First-principles data

* Ta-doped 180° (100) domain wall (Ta on the Hf site) in the polar orthorhombic Pca2_1 phase of HfO₂, defect of charge +1 at (0, 0, 0) in paraelectric parent coordinates, one per 51 Å² of wall, tetragonal pattern unreversed, polar layers unshifted, oxygen staying within its cation tetrahedron as the wall advances: PBEsol on r²SCAN+rVV10 geometries (remark: not checked against measurements; the fixed cell favours places midway through a step; depends on the cell's width; uncorrected for its images' field, which can attract the wall) barrier for the wall to step through the defect (easier direction) 0.539 eV, barrier for the wall to step through the defect (harder direction) 0.540 eV, highest overall climb for the wall to pass the defect (easier direction) 0.539 eV, highest overall climb for the wall to pass the defect (harder direction) 0.540 eV
* Zr substituting for Ga at the 180° domain wall on (101̄0) in wurtzite GaN, IDB* zigzag wall, q = +1, 99 Å² of wall per defect, wall kept planar as it moves: PBEsol on r²SCAN+rVV10 geometries (remark: not checked against measurements; uncorrected for its images' field, which can attract the wall) barrier for the wall to step through the defect (easier direction) 2.849 eV, barrier for the wall to step through the defect (harder direction) 2.852 eV, highest overall climb for the wall to pass the defect (easier direction) 3.384 eV, highest overall climb for the wall to pass the defect (harder direction) 3.421 eV
* La-doped 180° (010) domain wall (La on the Hf site) in the polar orthorhombic Pca2_1 phase of Hf₀.₅Zr₀.₅O₂, Pbca-like wall with tetragonal mode reversed and polar layers in registry, layered cation order along c, q = -1, defect at (0, 0, 0) in the nonpolar parent cell, one defect per 53 Å² of wall, wall motion with O passing through the cation plane: PBEsol on r²SCAN+rVV10 geometries (remark: not checked against measurements; uncorrected for its images' field, which can attract the wall) barrier for the wall to step through the defect (easier direction) 0.737 eV, barrier for the wall to step through the defect (harder direction) 0.820 eV, highest overall climb for the wall to pass the defect (easier direction) 0.838 eV, highest overall climb for the wall to pass the defect (harder direction) 0.909 eV
* Sr in place of Zr at the 180° domain wall on (010) in polar orthorhombic (Pca21) ZrO2, with the tetragonal pattern reversed and the polar layers in register, which is locally Pbca, charge -2, defect at (0, 0, 0) of the non-polar parent's cell, one defect per 54 Å² of wall, wall moving with oxygen crossing the cation plane: HSE06 on r²SCAN+rVV10 geometries (remark: not checked against measurements; uncorrected for its images' field, which can attract the wall) barrier for the wall to step through the defect (easier direction) 0.807 eV, barrier for the wall to step through the defect (harder direction) 0.864 eV, highest overall climb for the wall to pass the defect (easier direction) 0.885 eV, highest overall climb for the wall to pass the defect (harder direction) 0.961 eV